First-principles data

## RuAl [#221], vacancy-assisted lithium migration, substitutional on the Al site, paired with V_Al
RPBE on r2SCAN geometries results
remark: not checked against measurements; a structure wasn't relaxed in its final electronic state; the vacancy wasn't relaxed in its final electronic state
solute–vacancy binding enthalpy at 0 K (positive when the pair is bound): 0.26 eV

## aluminum-doped monoclinic HfO2 (P21/c) with a dopant cation fraction of 6.25%, compensating oxygen vacancies at a site fraction of 1.56% and the dopants filling neighboring cation planes one by one along the polar phase's c direction, Hf30Al2O63 cell at its equilibrium lattice parameters
hybrid DFT (HSE06) results
remark: not checked against measurements
⟨ε∞⟩: 4.17

## reaction in which H2PO4⁻ helps water split the Si–N bond of the silicon nitride model fragment Si(NHSiH3)3-NH2 in an aqueous medium, 1 M etchant, 3 more waters treated explicitly, associative channel
ωB97M-V/C-PCM//B3LYP-D4 results
remark: this method missed its lab check; the change with temperature is unreliable; ωB97M-V's Si-N barriers are far below those from measured etch rates
base-10 logarithm of the per-bond Eyring rate in s⁻¹ at 80 °C and an etchant concentration of 1 mol L⁻¹: 3.2
base-10 logarithm of the per-bond Eyring rate in s⁻¹ at 160 °C and an etchant concentration of 1 mol L⁻¹: 2.9

## monoclinic HfO2 [#14], Zr_{Hf} center, charge -1, spin 1/2, about C1 symmetry, nucleus: Hf with 7 O at 2.05 to 2.25 Å, 3.57 Å from the atom with the most spin
PBEsol on HSE06 geometries results
atomic spin population (Voronoi partitioning): 0.017 electrons